Calculated properties

* Mg3BeGa5 (P-62m, hexagonal): r2SCAN meta-GGA E_hull (compound itself excluded from the hull) 58 meV atom⁻¹, electronic density of states at the Fermi level N(E_F) 0.24 per eV per atom
* Mg3Al4As6S8Br2 (P-3m1, trigonal): r²SCAN+rVV10 E_hull (compound itself excluded from the hull) 34 meV atom⁻¹
* LiCaAs (P63/mmc, hexagonal): r²SCAN+rVV10 E_hull (compound itself excluded from the hull) 27 meV atom⁻¹
* Y2Si(AsF6)4F6 (C2/m, monoclinic): r2SCAN meta-GGA E_hull (compound itself excluded from the hull) 1 meV atom⁻¹